DFT results

| crystal | space group | case | theory | remark | vacuum work function [eV] |
|---|---|---|---|---|---|
| Mn5ZnGa2 | I4/mmm | (100) surface, 7.5 Å film | PBEsol | doubtful | 4.5 |
| (001) Ge2 Nb2 Ni1 surface | C2/m | 8.2 Å thick film | PBEsol | - | 4.1 |
| B1 Se1 Ta1 | R-3m | 2D sheet, thickness 1 layer | HSEsol | doubtful | 4.8 |
| epsilon-Cu3Sn | Pmmn | (001) surface, 4.8 Å film | HSEsol | doubtful | 4.6 |
| (110) Sc2 Ti1 Zn3 surface | P4/mmm | 13.7 Å thick film | r2SCAN | - | 4.0 |
| Mn2Ge | - | (10-10) film, about 14 Å thick | PBEsol | - | 4.4 |
| (110) Pd4 Zn5 Zr1 surface | P4/mmm | 6.5 Å thick film | r2SCAN | - | 4.5 |
| MnIr3Al2 | P-3m1 | (10-10) surface, 14.7 Å film | SCAN+rVV10 | - | 4.9 |
| (010) Cu5 Pd1 Zn6 surface | Cmmm | 11.4 Å thick film | r2SCAN+D3(BJ) | - | 4.6 |
| CoPtCu2 | P4mm | (110) surface, 7.5 Å film | r2SCAN | - | 4.8 |
| (110) Co1 Pt5 surface | P4/mmm | 7.7 Å thick film | HSE06 | - | 5.4 |
| (11-20) N4 Nb3 Zr1 surface | P-6m2 | 6.0 Å thick film | HSE06 | - | 3.8 |
| Hf2ZrSe4Te2 | Cm | sheet, 1 layer | LDA | doubtful | 5.1 |
| Ag6 Mg8 Sn1 | - | (10-11) slab, ca. 13 Å thick, in the ordered crystal's own setting | r2SCAN | - | 4.0 |
| (110) Cu1 In1 Mg1 Pt1 surface | F-43m | 6.7 Å thick film | LDA | - | 4.3 |
| (101) In3 Sc2 Sr1 surface | P4/mmm | 6.9 Å thick film | PBEsol | - | 3.5 |
| Ge1 Mg1 Mn1 | - | (100) slab, t ≈ 8 Å, outermost Mg atoms replaced with Zn | LDA | - | 4.3 |
| (10-10) Mn1 Ni3 Zn2 surface | P-3m1 | 3.5 Å thick film | PBEsol | - | 4.3 |
| YPt2Cu2 | I4/mmm | (100) surface, 5.6 Å film | r2SCAN | - | 3.8 |
| (001) Ge2 O6 V1 surface | C2/c | 10.4 Å thick film | PBEsol | - | 6.9 |
| Nb3Si2 | P4/mbm | (101) surface, 9.3 Å film | PBEsol | - | 3.9 |
| (100) B1 Pd1 Pt2 surface | Cmcm | 5.1 Å thick film | PBEsol | - | 5.2 |
| Ni3Al | Pmmn | (100) surface, 6.1 Å film | r2SCAN | - | 5.0 |
| Ca3PtGa3Sn2 | P-62m | (10-10) surface, 6.2 Å film | r2SCAN+SOC | - | 3.6 |